First-principles data

We ran r2SCAN meta-GGA on a (100) slab of tetragonal Cu1 P1 Si1 Zr1 (P4/nmm) (film 3.6 angstroms in thickness) and found that its mean NN distance is 2.371 Å, its extent of the slab's atomic coordinates along the surface normal is 2.703 Å and its shortest interatomic distance is 2.277 Å.
When a (101) slab of tetragonal Mg4 Nb1 Rh5 (P4/mmm) (film 12.2 angstroms in thickness) is calculated with r2SCAN meta-GGA, the mean NN distance is 2.612 Å, the extent of the slab's atomic coordinates along the surface normal is 11.37 Å and the shortest interatomic distance is 2.447 Å.
We ran DFT (PBEsol) on a slab cut parallel to the (010) plane of Ag2 In5 Sr1 (~12 Å thick, indexed on the ordered crystal's axes, outermost In replaced by Pb) and found that its mean NN distance is 2.872 Å, its vertical height h between the lowest and highest atoms is 11.53 Å and its distance from a substituted site to the nearest host atom in the film is 2.967 Å.
We ran r2SCAN meta-GGA on a (110) slab of rock salt tin arsenide (Fm-3m) (film 4.0 angstroms in thickness) and found that its mean NN distance is 2.701 Å, its extent of the slab's atomic coordinates along the surface normal is 2.709 Å and its shortest interatomic distance is 2.701 Å.